With one-shot HSE06 on r²SCAN+rVV10 orbitals and geometries, we obtain for a free-standing (101) film of 8 cation layers cut from polar orthorhombic (Pca21) ZrO2 (polar axis c, in-plane lattice relaxed, with areas as cut, with 1 × (OH⁻ added on the positive face and H⁺ added on the negative face) per 37 Å² cell) (remark: not checked against measurements; rough, as the bare film leaves this phase) a reaction energy relative to the bare film per pair of charges added to the surfaces, with uptake of H2O (negative if favorable) of -2.088 eV.